compound	symmetry	functional	result
MnRh₄Al₃	Pmmm	r²SCAN	nearest neighbours (Rh–Al) 2.54 Å; nearest neighbours (Mn–Rh) 2.59 Å
CuCrSnTe4	Imma	r²SCAN+rVV10	nearest neighbours (Cu–Te) 2.57 Å; nearest neighbours (Cr–Te) 2.74 Å; nearest neighbours (Sn–Te) 2.92 Å
C₁₆H₃₂CuN₁₄O₆	P1̄	r²SCAN+rVV10	nearest neighbours (O–H) 0.98 Å; nearest neighbours (N–H) 1.02 Å; nearest neighbours (C–H) 1.08 Å; nearest neighbours (C–O) 1.23 Å; nearest neighbours (N–N) 1.31 Å; nearest neighbours (C–N) 1.33 Å
ScZn3	Cmcm	r²SCAN	nearest neighbours (Zn–Zn) 2.62 Å; nearest neighbours (Sc–Zn) 2.82 Å
Cs₃TbY₂S₆	C2/m	r²SCAN+rVV10	nearest neighbours (Tb–S) 2.77 Å; nearest neighbours (Y–S) 2.77 Å; nearest neighbours (Cs–S) 3.46 Å
Li₂GdScF₈	I4̄	r²SCAN	nearest neighbours (Li–F) 1.87 Å; nearest neighbours (Sc–F) 2.10 Å; nearest neighbours (Gd–F) 2.27 Å
Y₂HfNi₉	R3̄m	r²SCAN	nearest neighbours (Ni–Ni) 2.39 Å; nearest neighbours (Y–Ni) 2.79 Å; nearest neighbours (Hf–Ni) 2.80 Å
SrGa₅	I4/mmm	r²SCAN	nearest neighbours (Ga–Ga) 2.45 Å; nearest neighbours (Sr–Ga) 3.33 Å